Computed values

the reaction H2* + F* → HF* + H* on Mo(110) precovered with 10.7 F per nm² (1.12 nm² cell) was studied in harmonic transition-state theory on optB88-vdW//rev-vdW-DF2 (remark: the same calculation in rev-vdW-DF2 missed its lab check on clean surfaces' barriers; an adsorbed state may be short-lived; the layer has a lower arrangement that the search missed), where its log10 k_b (s⁻¹ per site, unit coverages) at 300 °C equals 7.9.